Computed values

loss of cyclo[C(CH2)CHCHCHCH] from adsorbed Ir(cyclo[C(CH2)CHCHCHCH]), leaving adsorbed Ir and adsorbed cyclo[C(CH2)CHCHCHCH], on iridium(211) covered beforehand with 3.7 O per nm², 1.09 nm² cell by rev-vdW-DF2 (remark: this method puts whole depositions too far uphill) -> reaction energy E_rxn, non-interacting separate adsorbates 0.43 eV
a-In–Ga–Zn–O with cation ratio In:Ga:Zn = 1:3:6, O atom (neighbours Zn at 2.04 Å (which has 5 O), Zn at 2.07 Å (4 O), In at 2.08 Å (5 O), Zn at 2.15 Å (4 O); 2.41 Å from the defect) at an O vacancy (charge +2; the missing O was bonded to 1 In and 3 Zn; nearest metals Zn at 2.2 Å, Zn at 2.2 Å, Zn at 2.3 Å, In at 2.4 Å and Zn at 3.0 Å), 1 eV broadening, energy scale calibrated to ZnO's measured peak by LAK with a full core hole on r2SCAN geometries (remark: such values missed their lab check; a learned potential made the glass; includes a lasting rearrangement of the glass) -> X-ray absorption onset E_onset at the O K edge (0.25 Mb criterion) 531.36 eV, centre of gravity of the oxygen K-edge X-ray absorption spectrum over 528–548 eV 538.40 eV, oxygen K-edge absorption peak energy (1st of 4 peaks) 533.3 eV, O K-edge XAS peak position (peak 2 of 4) 536.1 eV, O K-edge absorption peak energy (3rd of 4 peaks) 540.3 eV, O K-edge XAS peak position (4th of 4 peaks) 546.3 eV
HfSiO4 (I41/amd), B on Si's site, net spin 1 μB at charge 0 and 0 μB at charge -1 by HSE06 (remark: such energies were too low in their lab check) -> photon energy of vertical emission on electron capture at charge 0, if radiative 4.59 eV, vertical photoionization energy for electron emission from charge state -1 7.05 eV, vertical emission energy for radiative hole capture at charge state -1 0.20 eV, vertical photoionisation energy for hole release from charge state 0 2.66 eV
Ga-Zn-O in the amorphous phase (Ga:Zn at. ratio 2:1), O atom (bonded to 2 Ga and 1 Zn at 1.81 to 2.00 Å), defect-free, quenched sample 6 by r2SCAN with semicore states (remark: such values missed their lab check; a learned potential made the glass) -> oxygen-17 quadrupolar coupling C_Q 4.76 MHz
amorphous In-Ga-Zn oxide (In:Ga:Zn = 3:1:1), In atom (bonded to 5 O; 3.24 Å from the defect) at interstitial H (charge -1; as H on metal; nearest metals Zn at 1.7 Å, In at 1.8 Å, Zn at 2.8 Å, Ga at 3.1 Å and In at 3.2 Å) by LAK on r2SCAN geometries (remark: such values missed their lab check, which had only other elements; a learned potential made the glass; usually not the lowest form at this charge) -> ¹¹⁵In nuclear quadrupole coupling constant (C_Q) -211 MHz
reaction AlH3(N(CH3)3)* → AlH2(N(CH3)3)* + H* on Al/Ir-terminated IrAl(110) precovered with 2.9 CH2CHCH2 per nm², 1.02 nm² cell by r2SCAN+rVV10//rev-vdW-DF2 (remark: the same calculation in rev-vdW-DF2 missed its lab check on clean surfaces' barriers; only an estimate, as no saddle converged) -> saddle-point energy with respect to the gaseous reactant -3.13 eV, transition-state destabilization relative to the clean surface, both energies referenced to the gas (positive = less stable) 0.93 eV
amorphous phase of CaMgSi2O6, one He atom, at one cell's bottleneck, in a ring of 1 Ca, 2 Mg, 3 Si and 6 O atoms, centred 1.65 Å from the nearest atom of the undisturbed glass, closest contact He to Ca 2.12 Å by r2SCAN+rVV10 (remark: not checked against measurements; a learned potential made the glass; bonds of the glass change) -> gas permeation barrier, taken as the maximum insertion energy along the easiest path through the glass with respect to the free gas 0.83 eV, E_a for diffusion (highest transition state on the easiest route through the glass vs. the most stable site) 0.81 eV, ZPE correction to the permeation barrier 0.07 eV
Si2Cl6* → SiCl2SiCl3* + Cl* on Si-terminated NbSi2(10-12) with 13.7 Si/nm² preadsorbed, 1.53 nm² cell by RPBE//rev-vdW-DF2 (remark: the layer has a lower arrangement that the search missed; the reactant is unbound in this method, so this means little) -> energy barrier for the surface reaction from the adsorbed initial state 0.54 eV
reaction ZrI* + H* → Zr* + HI* on Al-terminated D023-ZrAl3(110) by RPBE//rev-vdW-DF2 (remark: no saddle was found on the path) -> top of the proposed energy profile, referenced to the individually adsorbed reactants 2.54 eV
In_P near the Al2O3/In-terminated InP(001) interface, 1.1 Å into the InP from interface 2, the lower cation-terminated (001) face of InP against Al2O3, at a site bonded to 4 In by HSE06 (remark: one site in one model) -> net spin polarization N↑ − N↓ in charge state 0 0.00 μB, In–O bond length, the shortest bond of the In atom, in charge state 0 2.253 Å, net atomic charge on the In atom from IAO population analysis, charge state 0 0.08 e
Co_i in amorphous As2Se3, charge 0, mean over cells' lowest sites by HSE06 on r2SCAN geometries (remark: not checked against measurements; a learned potential made the glass; the guest binds to a flaw of the glass in some cells; this method may prefer other sites) -> solution energy referenced to the isolated Co atom -3.86 eV
a-In–Ga–Zn–O with cation ratio In:Ga:Zn = 3:1:2, O atom (bonded to 2 In, 1 Ga and 1 Zn; 3.67 Å from the defect) at an O vacancy (charge 0; the missing O was bonded to 2 In, 1 Ga and 1 Zn; nearest metals In at 1.7 Å, Ga at 1.8 Å, In at 2.7 Å, Zn at 2.7 Å and Ga at 3.6 Å) by HSE06 on r2SCAN geometries (remark: such values missed their lab check; a learned potential made the glass) -> oxygen-17 quadrupolar coupling C_Q 4.28 MHz
c-BAs, complex of a vacant B site and C at the As position (Va_B–C_As), charge -1, C3v symmetry by PBEsol at r2SCAN's lattice (remark: the ground state's spin is unsure; another spin is lower in r2SCAN) -> mean C–B distance over 3 neighbors of the defect C atom in a 64-site cell with one k-point 1.622 Å
C (Fd-3m), Se on C's site, charge -1, spin 1/2, about Cs symmetry, nucleus: Se with 4 C at 1.84 to 1.87 Å, part of the defect and with the most spin by HSE06 (remark: this charge is never the stable one; probably depends on the cell's size) -> ∫(ρ↑ − ρ↓) dV over the atom's Voronoi cell 0.211 electrons, l = 0 projected spin population in the atom's PAW sphere 0.003 electrons, p-projected spin magnetization within the atom's PAW sphere 0.122 electrons, N_d↑ − N_d↓ in the atom's PAW sphere 0.052 electrons
orthorhombic PbZrO3, Mn at the Zr position (Mn_Zr), with the pure elements as reservoirs by HSE06 (remark: not converged with the cell's size; a hybrid suits this metal reservoir poorly; not checked against measurements) -> formation energy at the VBM for charge state +3 4.89 eV
V_O close to the interface in SiO2/Si(001) model 3, 0.9 Å into the Si from interface 1, total charge 0, reaction: Si-Si + H2O → Si-OH + H-Si by RPBE + transition-state theory with a kT/h prefactor (remark: one path at one site in one model; the bonds that change differ from those named; not checked against measurements) -> decadic logarithm of the ZPVE-corrected rate constant of the reverse reaction in s⁻¹ at 125 °C -3.5, decadic logarithm of the ZPVE-corrected rate constant of the reverse reaction in s⁻¹ at 400 °C 3.4
α-cristobalite SiO2(101) with 4.9 single silanols per nm², C atom (in C9H17N2O3Ti; bonded to H and 2 C; C-C 1.34 to 1.47 Å) of the adsorbed product of the step O-Ti(C5H5)(NMe2)2* + O3 → O-Ti(NMe2)2(C5H5O3)* (earlier: TiCp(NMe2)3 binds at O-H and loses NMe2 as HNMe2), coverage 0.61 per nm² by PBEsol ΔSCF on r2SCAN+rVV10 geometries (remark: its lab check passed, but had no case like this; the product may have lower forms) -> BE(C 1s) relative to E_vac of the surface prior to adsorption (single-line experimental calibration) 290.40 eV
Ge on Ga's site with added H near the interface of Al2O3 on cation-terminated In0.5Ga0.5As(001), 3.6 Å into the In0.5Ga0.5As from interface 1, the upper cation-terminated (001) face of In0.5Ga0.5As against Al2O3 by HSE06 (remark: one site in one model; the passivant doesn't stay bonded at the defect) -> net spin polarization N↑ − N↓ in charge state +2 0.00 μB
H-covered Si(111), reaction SnCl2(g) + H* → SnHCl2* (insertion in a surface bond) at a surface Si atom, 1.15 nm² cell by HSE06-D3(BJ)//r2SCAN+rVV10 with a CCSD(T) cluster correction (remark: not checked against measurements) -> reactant E_ad (negative for exothermic adsorption) -0.54 eV, E(product) − E(separated reactants) -0.53 eV
Mg at the coincidence interface of Mo(110) with Ta-terminated WC-type TaN(0001), one solute atom per 1.05 nm², matched at 15:14 surface cells, rotated by 0.4°, TaN strained by 1.4% and -0.7% by PBEsol (remark: the same calculation in r2SCAN missed its lab check; an idealized interface, with no sites tried inside the TaN) -> Rice-Wang change in work of separation per solute atom, solute on the Mo fracture surface (negative if embrittling) -1.31 eV
β-Si3N4 (0001) surface without adsorbates, N atom (bonded to H, C and Si, and to Si of the surface; donating an H bond to N; N-C 1.56 Å, N-Si 1.93 Å, N-surface Si 1.86 Å) of intact adsorbed SiH2(NHtBu)2, coverage 0.67 per nm² by HSE06 ΔSCF on r2SCAN+rVV10 geometries (remark: not checked against measurements; the surface is metastable, as it has a lower form; partly dissociated, with a bond stretched by over 18%; at best metastable, as a reacted form is lower) -> core-level N 1s binding-energy shift (relative to N bonded to H, C and Si in gaseous SiH2(NHtBu)2) 1.25 eV
hydroxylated monoclinic HfO2(001) surface bearing 7.6 bridging OH per nm², reaction O-H* + O-SiH3* → (O)2SiH2* + H2 (later ligand exchange; following O-H* + SiH3(NiPr2) → O-SiH3* + HNiPr2; the grafted Si is bonded to one O of the surface), 1.06 nm² cell by r2SCAN+rVV10 -> vacuum-referenced highest occupied level of the unreacted slab -7.21 eV, slab ε_LUMO referenced to the vacuum level (before reaction) -2.42 eV
freestanding anatase (I41/amd) TiO2 (101) slab with 6 cation layers, 2×1 cell, bare, doped with 1 Be for Ti and 1 O vacancy per 39 Å² cell, dopants in the second cation layer by one-shot HSE06 on r2SCAN+rVV10 orbitals and geometries (remark: the same calculation in r2SCAN+rVV10 missed its lab check) -> segregation energy per Be atom from the film center, negative if favored -0.122 eV per Be
Si (Fd-3m) with O on 1.56% of the Si sites (7.7×10²⁰ cm⁻³), periodic array of neutral dopants, at the undoped r2SCAN lattice, site symmetry mm2, no spin-orbit coupling by LAK on r2SCAN geometries (remark: not checked against measurements; other states lie between the host-like edges) -> calculated change in E_g with doping (host-like valence edge to host-like conduction edge) 0.082 eV
In-Zn-O in the amorphous phase (In:Zn at. ratio 2:1), O atom (bonded to 1 In and 3 Zn; 2.98 Å from the defect) at interstitial H (charge -1; as H on metal; nearest metals Zn at 1.7 Å, In at 2.1 Å, In at 2.2 Å, In at 3.0 Å and In at 3.0 Å) by r2SCAN (remark: such values missed their lab check; a learned potential made the glass; usually not the lowest form at this charge) -> oxygen-17 quadrupolar coupling C_Q 2.69 MHz, electric field gradient asymmetry parameter 0.66
C-type La2O3, interstitial N atom (N_i) by r2SCAN with HSE06 band edges (remark: a lower state may be missing; r2SCAN misplaces the host's 4f levels; the host's gap may be too narrow) -> charge-state transition level (−1/−3) referenced to the VBM 3.05 eV, charge-state transition level (−1/−3) under the CBM 1.87 eV
gaseous ZrCl3(NC4H8), name: trichloro(pyrrolidino)zirconium by binary-encounter-Bethe (BEB) theory on G0W0 levels//ωB97X-D3(BJ) (remark: not checked against measurements) -> total electron ionization (EI) cross-section maximum 27.4 Å², incident electron energy at maximum ionization cross section 72 eV
Ti-substituted Pca2₁ ZrO2, 12.5% of cation sites, (001) film at 0% biaxial strain, one quasi-random Zr28Ti4O64 cell, uniform polarization reversal with oxygen crossing the cation planes, through Pbcm by r2SCAN (remark: the same calculation in r2SCAN+rVV10 missed its lab check; real films switch at far lower fields) -> intrinsic E_c from the steepest slope of the path (forward) 12.6 MV/cm, intrinsic switching field from the maximum slope of the energy path, backward 12.5 MV/cm
adsorbate-free Mo(110), band of the up-and-down vibration of H bonded to three Mo (mixed with the in-plane vibration of H bonded to three Mo; one mode per cell) at the reacting site after the step Et* → CH2=CH2* + H* (earlier: Et is adsorbed alone), 1.1 nm² cell by PBEsol (remark: not checked against measurements; the product may have lower forms) -> integrated IR absorption intensity per cell, polarised along the surface normal 0.3 km/mol
Ti2AlC (P63/mmc, no. 194), MAX-phase structure, in shear on (10-10) along [-12-10], other stresses relaxed by r2SCAN -> interatomic distance of the Al-Al neighbours stretched most by the load at 17.5% strain in shear 3.344 Å, interatomic distance of the Al-Al neighbours stretched most by the load at 21% strain in shear 3.408 Å, interatomic distance of the Al-Al neighbours stretched most by the load at 22.8% strain in shear 3.439 Å, interatomic distance of the Al-Al neighbours stretched most by the load at 24.5% strain in shear 3.469 Å
Ga segregated at the Σ7 (21-30)[0001] symmetric tilt grain boundary in hcp Ru, one solute atom per 0.61 nm² by RPBE (remark: only its sign in r2SCAN was checked against measurements; the host has moments that may be an artifact) -> free-surface minus interface segregation energy per solute atom (Rice-Wang, negative = embrittling), with the solute at its as-cleaved surface site -0.83 eV
amorphous Ga2O3, Ga atom (with a share of the trapped electrons; neighbours O at 1.88, 1.90, 2.06 and 2.08 Å; nearest metal Ga at 2.41 Å; 3.46 Å from the defect) at interstitial H (charge -1; as a hydroxyl; nearest metals Ga at 2.4 Å, Ga at 2.6 Å, Ga at 2.6 Å, Ga at 2.7 Å and Ga at 2.8 Å) by LAK ΔSCF on r2SCAN geometries (remark: not checked against measurements; a learned potential made the glass; metals trap two of the electrons; includes a lasting rearrangement of the glass; without the cell's charged background, about 0.2 eV higher per unit of positive charge) -> core-electron binding energy shift ΔCEBE of Ga 2p from the Ga mean in the defect-free film -0.72 eV